Q: What does MACE-MPA-0 (machine-learned potential) give for a Sr dopant on a Ba site (Sr_{Ba}) in Au5 Ba1 (P6/mmm) (1 in every 6 substituted)?
A: The substitution energy is -0.1 eV.